Computed values

amorphous In-Zn-O with In:Zn = 1:5, O atom (bonded to 1 In and 3 Zn; 3.29 Å from the defect) at an O vacancy (charge 0; the missing O was bonded to 1 In and 3 Zn; nearest metals Zn at 1.7 Å, In at 1.8 Å, Zn at 2.1 Å, Zn at 2.2 Å and Zn at 3.2 Å) | DFT-r2SCAN (remark: not checked against measurements; a learned potential made the glass; includes a lasting rearrangement of the glass; with the core hole its sign may differ) | initial-state O 1s core-level binding energy shift relative to the O average in the defect-free film: -0.02 eV | ΔEB(O 1s, initial state) with respect to the same site in the defect-free cell: -0.10 eV